Computed values

compound, case, functional, remark, result
migration of silicon in the plane of the coincidence interface between Rh(111) and the N-terminated (111) face of TiN, "16:13 lattice match, 13.9° rotation, strains of -0.4% and -0.4% in TiN", DFT (PBEsol), the same calculation in r2SCAN missed its lab check; an idealized interface, energy of the substitutional Si above the most stable state of Si there 0.00 eV; energy of the pair of substitutional Si and a vacancy on Rh sites above the most stable state of Si there 0.64 eV
"Si transport along the coincidence interface of Ru(0001) with TiN(111), N-terminated", "16:13 lattice match, 13.9° rotation, strains of 0.3% and 0.3% in TiN", RPBE, the same calculation in r2SCAN missed its lab check; an idealized interface, energy of the substitutional Si above the most stable state of Si there 0.00 eV; energy of the pair of substitutional Si and a vacancy on Ru sites above the most stable state of Si there 0.65 eV
Si diffusion along the Σ7 (321)[-111] symmetric tilt grain boundary in bcc Mo, -, DFT (PBEsol), the same calculation in r2SCAN missed its lab check, energy of the substitutional Si above the most stable state of Si there 0.00 eV; energy of the pair of substitutional Si and a vacancy on Mo sites above the most stable state of Si there 1.29 eV; energy of the Si interstitial or interstitialcy above the most stable state of Si there 0.91 eV
Si grain-boundary diffusion in the (112̄2)[11̄00] symmetric tilt GB of HCP Ru, -, RPBE, the same calculation in r2SCAN missed its lab check, energy of the substitutional Si above the most stable state of Si there 0.00 eV; energy of the pair of substitutional Si and a vacancy on Ru sites above the most stable state of Si there 1.86 eV; energy of the Si interstitial or interstitialcy above the most stable state of Si there 1.56 eV
Si diffusion along the Σ5 (001) twist grain boundary in bcc W, -, DFT (r2SCAN), this method missed its lab check, energy of the substitutional Si above the most stable state of Si there 0.00 eV; energy of the Si interstitial or interstitialcy above the most stable state of Si there 0.67 eV
Si diffusion along the coincidence interface of Ir(111) with Si-terminated 3C-SiC(111), "4:3 lattice match, 30° rotation, strains of 1.9% and 1.9% in SiC", DFT (r2SCAN), this method missed its lab check; an idealized interface, energy of the substitutional Si above the most stable state of Si there 0.00 eV; energy of the pair of substitutional Si and a vacancy on Ir sites above the most stable state of Si there 1.18 eV; energy of the Si interstitial or interstitialcy above the most stable state of Si there 2.62 eV